r2SCAN ΔSCF on HSE06 geometries predicts that a Si atom (bonded to 3 O at 1.61 to 1.63 Å and 1 Si at 2.36 Å; 1.2 Å from the defect's centre; 4.2 Å into the amorphous SiO2 from the interface at the C face (000-1) of 4H-SiC) at an O vacancy (charge 0; 3.4 Å into the amorphous SiO2 from the interface at the C face (000-1) of 4H-SiC) in a stack of 4H-SiC with a nitrided SiO2 dielectric on its polar faces (remark: atoms' shifts narrowly missed their lab check; one small model of the interface; the frozen core made Si's shifts 12% too large in test molecules) has a ΔEB(Si 2p) relative to the same atom in the defect-free system of -0.55 eV.